First-principles data

| Formula | Space group | Method | Cell volume per atom [Å3/atom] |
|---|---|---|---|
| LaMnCo2 intermetallic | R-3m, no. 166 | PBEsol | 17.0 |